Calculated properties

H2 Hf1 S1 (space group R3m) (temp. 600 K) was studied in r²SCAN, where its phononic part of the thermal conductivity for heat flow along the crystallographic a axis equals 11 W/mK, its lattice thermal conductivity along the b axis equals 11 W/mK and its c-axis lattice thermal conductivity equals 12 W/mK.